{"compound": "BaAu2SnO2Se2", "space_group": "C2", "method": "HSE", "average volume per atom [Å³/atom]": 27.6}
{"compound": "cadmium mercury zinc sulfide (CdHg3ZnS5)", "space_group": "R3m", "system": "P = 1.5 GPa", "method": "HSE", "calculated Eg^dir [eV]": 0.960}